Crystal & Case & Functional & Shortest bond length Mo-Mo [Å] & Longest bond length Mo-Mo [Å] & Bond length Mo-N (to the adsorbate) [Å] \\
\hline
pristine molybdenum (110) substrate & surface Mo atom (bonded to 10 Mo, and to N of the adsorbate; 0.1 Å above the adsorbate-free surface's top heavy atom; one of 2 alike) beside intact adsorbed N2, coverage 0.89 per nm² & r2SCAN+rVV10 & 2.66 & 3.19 & 2.06 \\